With ωB97X-D3(BJ), we obtain for the reactant complex of the gas-phase protolysis Al(CH3CH(CH3)O)(CH3)2 + CH3CH2OH → Al(CH3CH2O)(CH3)2 + CH3CH(CH3)OH (S = 0) an entropy minus the summed entropies of the isolated reactants, all at 1 bar and 298 K of -184.1 J/(mol K) and a net charge of the first reactant fragment from Hirshfeld population analysis of -0.28 e.
With r²SCAN + T-matrix and Boltzmann transport, we obtain for Re on Mg's site in MgO [Fm-3m] (charge -1, no free-carrier scattering) (remark: this method missed its lab check on dopants that give free carriers; the defect's scattering is probably a little low) a 300 K lattice thermal conductivity at a defect density of 1E17 cm-3 of 53.7 W/(m·K), a κ_lat(300 K) at a defect concentration of 1×10¹⁸ cm⁻³ of 53.1 W/(m·K), a phononic thermal conductivity at 300 K with 1 × 10¹⁹ defects per cubic centimetre of 48.7 W/(m·K), a k_ph (300 K, defect conc. 1e20 cm⁻³) of 32.4 W/(m·K) and a lattice thermal conductivity at 300 K for a defect concentration of 1 × 10²¹ cm⁻³ of 11.7 W/(m·K).
Calculations on the gas-phase dissociative ionization e⁻ + Cu(nacnac)(NCMe) → Cu(nacnac)⁺ + MeCN + 2 e⁻ (NCMe: acetonitrile, nacnac: N,N'-dimethyl-2,4-pentanediiminato) with ωB97M-V//ωB97X-D3(BJ) (remark: not checked against measurements) yield a thermochemical threshold at 0 K of 7.48 eV.
With DFT (r2SCAN), we obtain for wurtzite-phase CdSe (P6_3mc) with an Al concentration of 2.4×10²⁰ cm⁻³ (1.39% of the Cd sites) (without spin-orbit coupling, r2SCAN+rVV10 cell size and shape kept as before doping, periodically spaced neutral dopants) (remark: not checked against measurements) an E_F − E_CBM of the pure host at equal electron concentration with a homogeneous compensating background charge of 0.815 eV.
Calculations on a Si atom (bonded to 3 N at 1.70 to 1.71 Å and 1 Sb at 2.62 Å; bonded to the added Sb; 4.7 Å into the amorphous Si3N4 from the other interface) at a Si dangling bond (backed by three N) with Sb in place of the Si (charge -2; 6.5 Å into the amorphous Si3N4 from the interface) in a stack of SiO₂ on the Si₃N₄ substrate with HSE06 ΔSCF (remark: atoms' shifts narrowly missed their lab check; one small model of the interface; the defect has rebonded away from its first site; the frozen core made Si's shifts 12% too large in test molecules) yield a core-level shift (CLS) of Si 2p from its mean binding energy inside the pristine (defect-free) amorphous Si₃N₄ of -2.44 eV.
Calculations on Al(C₂H₅)₂(CH₃O) on Al-terminated D0₂₃-ZrAl₃(110) with RPBE//rev-vdW-DF2 (remark: the same calculation in rev-vdW-DF2 missed its lab check on binding energies; some starts fell apart, so it may be short-lived) yield a ΔG of adsorption at 200 °C and a pressure of 10 Pa, harmonic adsorbate model of 0.62 eV, a ΔG of adsorption at 300 °C and a pressure of 10 Pa, harmonic adsorbate model of 0.92 eV and a ΔG of adsorption at 400 °C and a pressure of 10 Pa, harmonic adsorbate model of 1.21 eV.
With harmonic transition-state theory on r²SCAN+rVV10//rev-vdW-DF2, we obtain for the decomposition of surface-bound Si₂Cl₆ to surface-bound SiCl₂SiCl₃ and Cl on Si-terminated ZrSi₂(021) (c < a < b) (remark: the same calculation in rev-vdW-DF2 missed its lab check on barriers; an adsorbed state has a lower form, perhaps behind a barrier; DFT didn't follow the whole path) a log10(k_f/s⁻¹) at 200 °C of 9.4, a log10(k_f/s⁻¹) at 300 °C of 9.8 and a log10(k_f/s⁻¹) at 400 °C of 10.2.
Calculations on an O atom (bonded to 1 In and 2 Ga at 1.86 to 2.09 Å) in amorphous In-Ga-Zn-O (In:Ga:Zn = 3:2:1) (quenched sample no. 5, free of defects) with HSE06 on r²SCAN geometries (remark: such values missed their lab check; a learned potential made the glass) yield a ¹⁷O quadrupolar coupling constant C_Q of 4.99 MHz.
With PBEsol on HSE06 geometries, we obtain for a germanium–titanium defect pair (GeZr–TiZr) in m-ZrO₂ (charge +1, spin 1/2, about C1 symmetry, nucleus: Ti with 7 O at 1.84 to 2.44 Å, part of the defect, 2.02 Å from the atom with the most spin) (remark: not checked against measurements; a lower, rearranged state exists; the sign means little, as η is near 1) a ⁴⁷Ti quadrupolar coupling constant of 24.9 MHz.
Calculations on the band of the O-H stretch of OH bonded to Hf and Ti (one mode per cell) at the reacting site after the step Hf-O-H* + TiCl4 → Hf-O-TiCl3* + HCl (earlier: HfCl4 binds at O-H and loses Cl as HCl, then H2O replaces the grafted group's Cl with OH, releasing HCl (three times)) on hydroxylated α-cristobalite SiO₂(101) (single silanols, 4.9 OH/nm²) (simulation cell of 1.6 nm²) with rev-vdW-DF2 (remark: the product may have lower forms) yield an avg. bond length (stretching bonds) of 0.973 Å.
Calculations on a surface F atom (bonded to 3 Zn; 3.0 Å below the adsorbate-free surface's top heavy atom; one of 2 alike) beside reacted BCl3 (split into BCl2 (on O) and Cl (on Zn)) on fluorinated wurtzite ZnO(10-10), with 11.9 F per nm² (coverage 0.75 per nm²) with r²SCAN+rVV10 (remark: the surface is metastable, as it has a lower form; other products may be lower) yield a shortest F–Zn bond length of 1.98 Å and a length of the longest fluorine–zinc bond of 2.14 Å.
Calculations on Zr–O bond cleavage in Zr(OH)₃-OZr(OH)₃ (a cluster model of ZrO₂) by H₃PO₄ in aqueous solution (3 additional explicit waters, etchant concentration 1 mol/L, via initial coordination of the entering group to the metal) with LC-ωPBE-D3(BJ)/SMD//B3LYP-D4 (remark: this method missed its lab check; the metal has fewer neighbors than in many solids, so may react far more easily than its film; the metal may hold too few waters; ωB97M-V's barriers on metals are below measured ones; forms with a further bridge, which can be much lower, were left out) yield a Gibbs free energy barrier at 25 °C (largest rise from the reactants or any preceding minimum, including off-path minima) of 55.0 kJ mol⁻¹ and a lg(k/s⁻¹) per bond from Eyring theory at 25 °C and c(etchant) = 1 mol/L of 3.2.